Within mBEEF, Pt6FeV2 (P-62m) (remark: not the ground state; doubtful) is found to have a calculated VBM–CBM gap of 0.00 eV.

A B atom occupying an Al lattice site (site 3 of 4) in ordered Ga0.5Al0.5P (P3m1) (1 of 16 replaced) was studied in HSE06 (remark: doubtful: it includes the strain energy of another functional's geometry), where its substitution energy E_sub equals 2.11 eV.

Within r2SCAN, the (100) Sn2GaMgBa surface (I-4m2) (4.7 Å thick layer) is found to have an average DOS within approximately ±0.2 eV of the Fermi level of 0.881 states/eV per atom.

the (010) Sc6Ge2PTe3 surface (C2/m) (5.9 Å thick layer) was studied in BEEF-vdW (remark: doubtful: it includes the strain energy of another functional's geometry), where its γ_surf equals 1.18 J m⁻².

Pd substituting for Li in ilmenite-type LiNbO3 (R-3) (1 in 8) was studied in r2SCAN, where its lattice parameter along the a axis equals 5.234 Å, its lattice parameter c equals 14.40 Å, its mean distance between the dopant and its 6 nearest neighbours equals 2.289 Å and its relative change in mean atomic volume equals 2.189 %.

Within r2SCAN+D3(BJ)-ATM, AgLaOSe (P4/nmm) is found to have an enthalpy of formation of -2.24 eV atom⁻¹.

Within r2SCAN+SOC, an In atom occupying a Sb lattice site (3-fold site) in kagome metal V3KSb5 (1 of 15 replaced) is found to have an average DOS within approximately ±0.4 eV of the Fermi level of 0.552 states/eV per atom.

A Sn atom occupying an As lattice site (site 1 of 2) in In5N2As3 (Imm2) (1 of 9 replaced) was studied in r2SCAN, where its lattice parameter along the a axis equals 3.916 Å, its b equals 20.61 Å, its lattice parameter c equals 5.618 Å, its mean distance between the dopant and its 4 nearest neighbours equals 2.747 Å and its relative change in mean atomic volume equals 1.206 %.

Within r2SCAN+rVV10, the (010) surface of Fe4Pd3Ni (C2/m) (6.8 Å film) is found to have an average DOS within approximately ±0.2 eV of the Fermi level of 0.791 states/eV per atom and a largest local spin magnetic moment μ_spin of 3.355 Bohr magnetons.

the (001) PdSbF6 surface (Fm-3m) (12.5 Å thick layer) was studied in r2SCAN, where its γ_surf equals 0.11 J m⁻².

chalcopyrite ZnGeSb2 (I-42d) was studied in HISS, where its atomic volume equals 28.1 Å³/atom.

BiSc2O2 (I4/mmm) was studied in MS1, where its average DOS within approximately ±0.4 eV of the Fermi level equals 0.116 states/eV per atom.

Within r2SCAN, the (001) surface of Rb2CdO2 (Pbcn) (9.4 Å film) is found to have a γ_surf of 0.43 J m⁻².

Within r2SCAN+D3(BJ), NaH (Fm-3m) (remark: doubtful: it includes the strain energy of another functional's geometry) is found to have an enthalpy of formation of -0.32 eV atom⁻¹. In experiments on NaH (Fm-3m), the formation enthalpy is -13.7 kcal/mol (rock-salt, 298 K).

Within rVV10, the neutral Ta self-interstitial in TaTe3 (P21/m) (32-atom host supercell, Ta-rich regime) (remark: doubtful) is found to have an E_f of 1.33 eV.

Within r2SCAN+D3(BJ), a Br atom occupying a S lattice site (3-fold site) in Bi4As2S3 (P-3m1) (1 of 12 replaced) is found to have a substitution energy E_sub of -0.06 eV.

A neutral N-site vacancy (site 2 of 6) in Al5ScN6 (P3m1) (48 atoms per supercell, pure elements as reference) was studied in r2SCAN, where its E_f equals 4.41 eV.

Within PET-MAD-S 1.6 (machine-learned potential), the (110) V3SiC surface (Cmcm) (11.5 Å thick layer) is found to have a γ_surf of 3.07 J m⁻².

Within PET-OMat-S (machine-learned potential), VBa2Se4 (P21/m) is found to have a bulk modulus B of 24 GPa.

Within SOGGA11, a neutral Ag antisite on the Mg site in Ag2Au5Mg (C2/m) (32 atoms per supercell, pure elements as reference) (remark: doubtful: it includes the strain energy of another functional's geometry) is found to have an E_f of 1.59 eV.

ordered Zr4Mo0.5W0.5Ge3 (I-42m) was studied in r2SCAN+rVV10, where its atomic volume equals 18.3 Å³/atom.

A vanadium atom occupying a Nb lattice site in NbRb2Cl6 (Fm-3m) (1 of 4 replaced) was studied in HSE06, where its net spin magnetic moment per cell equals 4 Bohr magnetons and its largest local spin magnetic moment μ_spin equals 1.886 Bohr magnetons.

A freestanding sheet of Sn2ZrS6 (P-31m) (1 ML) was studied in HISS+SOC, where its ionization potential equals 7.93 eV.

Within PBEsol, Ti3N (R-3c) is found to have an enthalpy of formation of -1.07 eV atom⁻¹.